First-principles data

Crystal  Symmetry  Theory  Result  experimental value
trigonal B8 Hf4 In1 Pb1 Ta2  P3m1, #156  DFT-r2SCAN  mass density 11.77 g/cm^3; crystal binding energy relative to isolated atoms 6.68 eV/atom; density of states at the Fermi level 0.226 per eV per atom  -
Cs2C2O4  P21/c  r2SCAN+rVV10  mass density 3.94 g/cm^3; energy above the convex hull of competing phases 23 meV/atom; crystal binding energy relative to isolated atoms 5.26 eV/atom  -
hexagonal B6 Nb2 Si1 Ti2  P-6m2, #187  DFT-r2SCAN  mass density 5.60 g/cm^3; energy above the convex hull of competing phases 50 meV/atom; crystal binding energy relative to isolated atoms 6.72 eV/atom; density of states at the Fermi level 0.35 per eV per atom  -
hexagonal Cl1 Fe2 Th2  P63/mmc, #194  DFT-r2SCAN  mass density 8.48 g/cm^3; crystal binding energy relative to isolated atoms 5.06 eV/atom; density of states at the Fermi level 0.429 per eV per atom  -
orthorhombic ordered Mg0.25Hg0.75Se0.25S0.75  Pmm2, #25  r2SCAN+rVV10  mass density 6.51 g/cm^3; energy above the convex hull of competing phases 51 meV/atom; crystal binding energy relative to isolated atoms 2.55 eV/atom  -
Ti3NbC2N2  R-3m  DFT-PBEsol  mass density 6.05 g/cm^3; energy above the convex hull of competing phases 21 meV/atom; density of states at the Fermi level 0.37 per eV per atom  -
Rb3La2AuS4  P2/m  DFT-r2SCAN  mass density 4.39 g/cm^3; energy above the convex hull of competing phases 28 meV/atom; crystal binding energy relative to isolated atoms 4.31 eV/atom  -
orthorhombic indium sesquioxide  Pbcn, #60  r2SCAN+rVV10  mass density 7.54 g/cm^3; energy above the convex hull of competing phases 28 meV/atom; crystal binding energy relative to isolated atoms 4.65 eV/atom  In2O3 (D5_3, Ia-3): density 7.179 g/cm³; In2O3 (Ia-3): cohesive energy 4.46 eV per atom (heats of formation)
rhombohedral As1 K1 La4 Te4  R-3m, #166  DFT-r2SCAN  mass density 5.60 g/cm^3; energy above the convex hull of competing phases 13 meV/atom; crystal binding energy relative to isolated atoms 4.68 eV/atom; density of states at the Fermi level 0.37 per eV per atom  -
tetragonal tantalum oxide phosphate  -  DFT-r2SCAN  mass density 5.84 g/cm^3; energy above the convex hull of competing phases 20 meV/atom; crystal binding energy relative to isolated atoms 6.44 eV/atom  -
trigonal Al3 Ni1 Pt2  P-3m1, #164  DFT-r2SCAN  mass density 10.76 g/cm^3; crystal binding energy relative to isolated atoms 5.36 eV/atom; density of states at the Fermi level 0.364 per eV per atom  -
BiIrS3  Pnma  r2SCAN+rVV10  mass density 8.26 g/cm^3; energy above the convex hull of competing phases 12 meV/atom; crystal binding energy relative to isolated atoms 4.37 eV/atom  -
monoclinic Cd8 Sb2 Te5  C2/c, #15  r2SCAN+rVV10  mass density 5.96 g/cm^3; energy above the convex hull of competing phases 12 meV/atom; crystal binding energy relative to isolated atoms 2.27 eV/atom  -
orthorhombic As3 Hg3 In1 Se9  I222, #23  r2SCAN+rVV10  mass density 5.60 g/cm^3; energy above the convex hull of competing phases 42 meV/atom; crystal binding energy relative to isolated atoms 2.61 eV/atom  -
hexagonal Pt3 Sn1  P63/mmc, #194  DFT-r2SCAN  mass density 17.90 g/cm^3; energy above the convex hull of competing phases 51 meV/atom; crystal binding energy relative to isolated atoms 5.42 eV/atom; density of states at the Fermi level 0.53 per eV per atom  -
tetragonal trimolybdenum phosphide  I-42m, #121  r2SCAN+rVV10  mass density 9.21 g/cm^3; energy above the convex hull of competing phases -8 meV/atom; crystal binding energy relative to isolated atoms 5.76 eV/atom; density of states at the Fermi level 0.70 per eV per atom  density 9.07 g/cm³ (tetragonal)
Zr3Ta2AlC  Fd-3m  DFT-PBEsol  mass density 9.11 g/cm^3; energy above the convex hull of competing phases 180 meV/atom; density of states at the Fermi level 0.94 per eV per atom  -
monoclinic O48 Pd1 Ta16 Zn7  C2/m, #12  r2SCANh  mass density 8.50 g/cm^3; energy above the convex hull of competing phases 23 meV/atom  -
Sc2HfTiIr4  I4/mmm  DFT-r2SCAN  mass density 13.73 g/cm^3; energy above the convex hull of competing phases 71 meV/atom; crystal binding energy relative to isolated atoms 6.95 eV/atom; density of states at the Fermi level 0.67 per eV per atom  -
hexagonal C3 Mo2 W1  P-6m2, #187  DFT-r2SCAN  mass density 10.99 g/cm^3; energy above the convex hull of competing phases 2 meV/atom; crystal binding energy relative to isolated atoms 7.18 eV/atom; density of states at the Fermi level 0.18 per eV per atom  -
Hf3P2S2  Cmmm  DFT-PBEsol  mass density 8.26 g/cm^3; energy above the convex hull of competing phases 45 meV/atom; density of states at the Fermi level 0.36 per eV per atom  -
trigonal Al2 Ga1 Se3  P-3, #147  r2SCAN+D4  mass density 3.97 g/cm^3; energy above the convex hull of competing phases 48 meV/atom  -
orthorhombic Ni1 Sb1 Si4 Te1 Zr2  Cmmm, #65  DFT-r2SCAN  mass density 6.14 g/cm^3; crystal binding energy relative to isolated atoms 5.01 eV/atom; density of states at the Fermi level 0.162 per eV per atom  -
NiIrSn  P63/mmc  DFT-r2SCAN  mass density 13.94 g/cm^3; energy above the convex hull of competing phases 101 meV/atom; crystal binding energy relative to isolated atoms 5.06 eV/atom; density of states at the Fermi level 0.69 per eV per atom  -
monoclinic Ga1 K1 Te2  C2/c, #15  r2SCAN+rVV10  mass density 4.32 g/cm^3; energy above the convex hull of competing phases 15 meV/atom; crystal binding energy relative to isolated atoms 3.06 eV/atom  -
tetragonal Ca5 Cl1 I1 Ir2  I4/mcm, #140  DFT-r2SCAN  mass density 5.02 g/cm^3; energy above the convex hull of competing phases 43 meV/atom; crystal binding energy relative to isolated atoms 4.00 eV/atom; density of states at the Fermi level 0.37 per eV per atom  -
monoclinic Ba5 O12 Ti3  Cm, #8  r2SCAN+rVV10  mass density 5.88 g/cm^3; crystal binding energy relative to isolated atoms 6.22 eV/atom  -
tetragonal Al1 Fe1 N1  P4/mmm, #123  DFT-r2SCAN  mass density 5.50 g/cm^3; energy above the convex hull of competing phases 345 meV/atom; crystal binding energy relative to isolated atoms 5.09 eV/atom; density of states at the Fermi level 0.28 per eV per atom  -
orthorhombic Li2 Mg1 Se1 Si1 Te3  Pna21, #33  DFT-r2SCAN  mass density 3.72 g/cm^3; energy above the convex hull of competing phases 33 meV/atom; crystal binding energy relative to isolated atoms 3.19 eV/atom  -
orthorhombic Al2 Be1 N4 Si1  Pna21, #33  DFT-r2SCAN  mass density 3.27 g/cm^3; energy above the convex hull of competing phases 28 meV/atom; crystal binding energy relative to isolated atoms 5.84 eV/atom  -
rhombohedral Cu3 Ga4 P1 S6  R3, #146  DFT-r2SCAN  mass density 4.36 g/cm^3; energy above the convex hull of competing phases -1 meV/atom; crystal binding energy relative to isolated atoms 3.83 eV/atom  -
monoclinic Ba1 C6 O6 Ti9  C2/m, #12  DFT-r2SCAN  mass density 4.57 g/cm^3; energy above the convex hull of competing phases 25 meV/atom; crystal binding energy relative to isolated atoms 6.90 eV/atom; density of states at the Fermi level 0.14 per eV per atom  -